Task: estimate the GGA-PBEsol result for the magnesium cadmium zinc selenide MgCd₂ZnSe₄ in P3m1.
Answer: ΔH_f -0.7 eV atom⁻¹

Task: estimate the r²SCAN result for Ba2IrO4 in I4/mmm.
Answer: ΔH_f -2.1 eV atom⁻¹